Relaxed structures from a DFT study of N on O's site next to a vacancy of O in LaAlO3 (R-3c)

They can include metastable forms, forms that only their symmetry keeps from distorting, and reference structures, such as a clean host or a free molecule. Many lattices were held, and may come from another functional. Learned potentials proposed many of the starting structures, and made any amorphous part.

A supercell with the defect (16 Al, 16 La, 1 N and 46 O atoms, charge +3), relaxed in r2SCAN:
79
Lattice="0 -6.1994 8.7408 -5.3688 3.0997 8.7408 -5.3688 -3.0997 -8.7408" pbc="T T T"
La -5.387 -3.097 -5.487
Al -5.38 -6.122 -4.372
Al -8.031 -1.569 -4.386
O -5.291 -4.604 -3.296
O -6.766 -2.417 -3.268
O -4.052 -2.229 -3.284
Al -5.37 -3.093 -2.185
La -5.455 -6.189 -1.087
O -6.667 -3.978 -1.094
O -3.977 -3.757 -1.071
La -8.064 -1.695 -1.063
O -5.507 -1.541 -1.094
La -2.68 -1.515 -1.073
Al -2.688 -4.492 0.068
O -5.216 -7.717 1.018
O -4.063 -5.308 1.047
La -5.377 -3.073 1.048
O -6.764 -5.49 1.121
O -7.949 -3.09 1.065
O -2.523 -3.028 1.079
O -9.474 -0.872 1.142
O -4.1 -0.865 1.111
O -6.777 -0.671 1.075
O -1.411 -0.612 1.113
Al -5.363 -6.207 2.171
Al -8.058 -1.559 2.189
Al -2.669 -1.527 2.181
O -6.631 -7.134 3.224
O -3.949 -6.874 3.24
La -8.071 -4.676 3.191
O -3.908 -2.45 3.239
O -1.266 -2.237 3.247
La -2.627 -4.662 3.284
O -9.347 -2.428 3.263
O -6.68 -2.315 3.33
O -8.121 0.019 3.263
La -5.345 0.035 3.25
O -2.807 -0.036 3.317
O -5.541 -4.665 3.392
Al -5.225 -3.037 4.254
La -5.286 -6.284 5.438
O -7.83 -6.186 5.367
O -2.593 -6.149 5.405
O -5.361 -1.616 5.445
La -8.089 -1.402 5.397
O -4.213 -3.956 5.522
O -1.408 -3.737 5.469
La -2.65 -1.515 5.453
O -6.735 0.762 5.472
O -4.08 0.866 5.494
N -9.072 -3.752 5.631
Al -8.101 -4.99 6.631
Al -2.689 -4.653 6.561
Al -5.399 -0.033 6.564
O -8.418 -3.212 7.022
O -6.594 -5.192 7.549
O -3.937 -5.554 7.649
O -1.247 -5.373 7.586
O -6.71 -0.974 7.607
O -3.984 -0.752 7.624
O -9.314 -5.709 7.661
La -5.268 -3.052 7.717
O -2.772 -3.137 7.695
O -5.518 1.453 7.731
Al -5.357 -6.188 8.727
Al -2.678 -1.566 8.75
Al -5.371 3.072 8.75
La -2.671 -4.672 9.843
O -5.262 -4.641 9.815
O -6.816 -2.439 9.791
La -8.064 -4.696 9.913
O -4.097 -2.208 9.857
La -5.348 0.045 9.856
Al -5.354 -3.117 10.934
O -6.647 -3.953 12.004
O -3.962 -3.827 12.002
O -5.396 -1.575 12.149
Al -8.038 -4.625 13.095
La -5.423 -3.177 14.212

A supercell with the defect (16 Al, 16 La, 1 N and 46 O atoms, charge +3), relaxed in HSE06:
79
Lattice="0 -6.1994 8.7408 -5.3688 3.0997 8.7408 -5.3688 -3.0997 -8.7408" pbc="T T T"
La -5.385 -3.101 -5.486
Al -5.367 -6.129 -4.359
Al -8.028 -1.568 -4.386
O -5.244 -4.604 -3.29
O -6.772 -2.449 -3.283
O -4.053 -2.208 -3.273
Al -5.369 -3.09 -2.185
La -5.476 -6.192 -1.09
O -6.662 -4 -1.104
O -3.965 -3.722 -1.055
La -8.065 -1.704 -1.065
O -5.553 -1.536 -1.097
La -2.68 -1.512 -1.07
Al -8.045 -4.666 0.012
Al -2.678 -4.481 0.076
O -5.168 -7.71 1.005
La -5.374 -3.076 1.044
O -6.77 -5.514 1.115
O -4.068 -5.274 1.052
O -7.908 -3.086 1.062
O -2.459 -3.019 1.074
O -9.473 -0.889 1.128
O -4.102 -0.897 1.096
O -6.775 -0.641 1.095
O -1.412 -0.574 1.133
Al -5.359 -6.207 2.168
Al -8.055 -1.557 2.187
Al -2.664 -1.527 2.182
O -6.62 -7.171 3.204
O -3.938 -6.847 3.245
La -8.075 -4.672 3.192
O -3.893 -2.495 3.218
O -9.343 -2.449 3.239
La -2.615 -4.665 3.285
O -6.675 -2.289 3.348
O -1.252 -2.204 3.265
O -8.161 0.018 3.266
La -5.349 0.033 3.255
O -2.859 -0.041 3.323
O -5.581 -4.666 3.395
Al -5.217 -3.04 4.248
La -5.279 -6.278 5.436
O -7.769 -6.183 5.361
O -2.56 -6.144 5.399
O -5.305 -1.602 5.43
La -2.651 -1.513 5.447
La -8.098 -1.4 5.392
O -4.233 -3.976 5.523
O -1.435 -3.703 5.476
O -6.742 0.739 5.464
O -4.083 0.906 5.517
N -9.125 -3.796 5.603
Al -8.108 -5 6.619
Al -2.694 -4.653 6.561
Al -5.4 -0.036 6.564
O -8.501 -3.228 6.936
O -9.314 -5.751 7.633
O -3.937 -5.581 7.634
O -1.241 -5.356 7.59
O -6.607 -5.146 7.566
O -6.714 -1.028 7.579
O -3.982 -0.736 7.636
O -2.798 -3.143 7.706
La -5.258 -3.049 7.728
O -5.565 1.44 7.744
Al -5.357 -6.187 8.729
Al -5.369 3.072 8.749
O -5.214 -4.639 9.814
O -6.825 -2.464 9.787
La -8.058 -4.699 9.922
La -2.669 -4.669 9.85
O -4.103 -2.179 9.869
La -5.334 0.052 9.867
Al -5.35 -3.117 10.937
O -6.636 -3.986 11.993
O -3.949 -3.798 12.015
O -5.437 -1.58 12.151
Al -8.038 -4.625 13.097
La -5.424 -3.179 14.214

A supercell with the defect (16 Al, 16 La, 1 N and 46 O atoms, charge +3), relaxed in PBEsol:
79
Lattice="0 -6.1994 8.7408 -5.3688 3.0997 8.7408 -5.3688 -3.0997 -8.7408" pbc="T T T"
La -5.384 -3.105 -5.484
Al -5.366 -6.132 -4.355
Al -8.029 -1.567 -4.387
O -5.245 -4.588 -3.309
O -6.784 -2.438 -3.266
O -4.06 -2.197 -3.272
Al -5.371 -3.088 -2.184
La -5.481 -6.193 -1.088
O -6.656 -4.015 -1.106
O -3.96 -3.723 -1.068
La -8.064 -1.704 -1.066
O -5.557 -1.544 -1.084
La -2.679 -1.515 -1.07
Al -8.047 -4.665 0.012
Al -2.681 -4.492 0.066
O -5.167 -7.699 0.987
O -7.906 -3.076 1.048
La -5.373 -3.074 1.044
O -6.781 -5.511 1.129
O -4.08 -5.261 1.054
O -2.456 -3.01 1.053
O -9.482 -0.882 1.144
O -4.113 -0.894 1.111
O -6.782 -0.628 1.098
O -1.421 -0.559 1.135
Al -5.36 -6.206 2.168
Al -8.053 -1.559 2.189
Al -2.665 -1.529 2.18
O -6.612 -7.191 3.201
O -3.931 -6.852 3.233
La -8.075 -4.673 3.193
O -9.334 -2.471 3.239
O -3.883 -2.519 3.212
O -1.243 -2.215 3.247
La -2.615 -4.666 3.279
O -6.672 -2.295 3.337
O -2.863 -0.056 3.342
O -8.163 0.01 3.277
La -5.351 0.03 3.255
O -5.583 -4.681 3.406
Al -5.222 -3.045 4.251
O -7.763 -6.163 5.335
La -5.279 -6.276 5.435
O -2.561 -6.13 5.381
O -5.3 -1.582 5.41
La -2.653 -1.512 5.445
La -8.099 -1.4 5.395
O -4.243 -3.97 5.543
O -1.443 -3.687 5.479
O -6.752 0.749 5.482
O -4.091 0.928 5.517
N -9.131 -3.775 5.613
Al -8.101 -4.992 6.616
Al -2.695 -4.653 6.559
Al -5.399 -0.036 6.563
O -8.498 -3.211 6.97
O -9.305 -5.764 7.63
O -3.929 -5.597 7.632
O -1.232 -5.363 7.573
O -6.593 -5.148 7.561
O -6.702 -1.044 7.574
O -3.971 -0.741 7.617
O -2.798 -3.156 7.724
La -5.256 -3.052 7.729
O -5.564 1.43 7.762
Al -5.359 -6.186 8.728
Al -5.37 3.073 8.748
O -5.209 -4.629 9.8
O -6.835 -2.466 9.8
La -8.061 -4.703 9.921
La -2.672 -4.667 9.851
O -4.115 -2.161 9.868
La -5.338 0.053 9.866
Al -5.352 -3.117 10.936
O -6.628 -4.004 11.992
O -3.937 -3.804 11.996
O -5.436 -1.595 12.171
Al -8.039 -4.624 13.097
La -5.424 -3.176 14.215

A supercell with the defect (16 Al, 16 La, 1 N and 46 O atoms, charge +3), relaxed in RPBE:
79
Lattice="0 -6.1994 8.7408 -5.3688 3.0997 8.7408 -5.3688 -3.0997 -8.7408" pbc="T T T"
La -5.383 -3.103 -5.484
Al -5.377 -6.125 -4.365
Al -8.033 -1.568 -4.388
O -5.277 -4.58 -3.325
O -4.066 -2.199 -3.28
O -6.792 -2.413 -3.244
Al -5.372 -3.088 -2.186
La -5.462 -6.191 -1.087
O -6.651 -4.013 -1.098
O -3.962 -3.747 -1.091
La -8.061 -1.698 -1.066
O -5.532 -1.552 -1.073
La -2.678 -1.521 -1.074
Al -2.69 -4.502 0.054
O -5.191 -7.695 0.983
O -7.929 -3.073 1.043
La -5.375 -3.075 1.047
O -2.494 -3.014 1.046
O -6.786 -5.496 1.143
O -4.087 -5.268 1.052
O -4.125 -0.879 1.134
O -6.795 -0.632 1.082
O -1.432 -0.568 1.119
O -9.495 -0.872 1.165
Al -5.365 -6.208 2.17
Al -8.057 -1.559 2.19
Al -2.67 -1.531 2.179
O -6.612 -7.184 3.212
O -3.932 -6.866 3.219
La -8.072 -4.671 3.197
O -3.886 -2.51 3.228
O -1.245 -2.238 3.223
La -2.622 -4.668 3.273
O -9.327 -2.473 3.261
O -6.671 -2.314 3.321
O -8.142 0.004 3.283
La -5.352 0.029 3.253
O -5.57 -4.687 3.422
O -2.838 -0.063 3.35
Al -5.228 -3.047 4.256
O -7.806 -6.148 5.322
La -5.288 -6.273 5.438
O -2.579 -6.123 5.374
O -5.342 -1.59 5.414
La -8.089 -1.405 5.4
O -1.427 -3.696 5.477
La -2.656 -1.514 5.451
O -6.755 0.766 5.495
O -4.099 0.917 5.502
O -4.244 -3.957 5.555
N -9.085 -3.732 5.651
Al -8.092 -4.983 6.622
Al -2.691 -4.654 6.56
Al -5.398 -0.03 6.562
O -8.423 -3.201 7.058
O -6.572 -5.177 7.53
O -9.293 -5.746 7.65
O -3.917 -5.596 7.644
O -1.223 -5.372 7.559
O -6.692 -1.016 7.594
O -3.965 -0.751 7.598
O -2.786 -3.158 7.724
La -5.271 -3.053 7.716
O -5.536 1.435 7.761
Al -5.358 -6.188 8.727
Al -5.372 3.074 8.749
Al -2.68 -1.566 8.751
La -2.676 -4.666 9.845
O -5.237 -4.626 9.789
O -6.84 -2.458 9.802
La -8.065 -4.698 9.908
O -4.122 -2.165 9.859
La -5.349 0.045 9.856
Al -5.353 -3.119 10.931
O -6.628 -3.994 11.996
O -3.938 -3.822 11.977
O -5.414 -1.597 12.181
Al -8.041 -4.623 13.095
La -5.42 -3.17 14.212
